We ran r2SCAN+rVV10 on InAlSb₂ (space group P4̄m2) and found that its m_h* (ab plane) is 0.28 m0 and its hole effective mass along the c axis is 0.37 m0.
We ran r2SCAN+rVV10 on P₂TeS₆ (space group R3) and found that its m_h* (ab plane) is 2.5 m0 and its hole effective mass along the c axis is 0.92 m0.
When Zn₂Fe(PO₄)₂ (space group P1̄) is calculated with r2SCAN+U, the hole effective mass at 25° from the normal to the bc plane is 18 m0 and the effective mass of holes in a direction inclined at 12° to [011] is 34 m0.
When KGa₂PaBr₈ (space group P2/m) is calculated with r2SCAN+rVV10, the hole effective mass at 9° from the normal to the bc plane is 1.9 m0, the hole band mass in a direction inclined at 9° to [001] is 2.4 m0 and the effective hole mass parallel to b is 3.5 m0.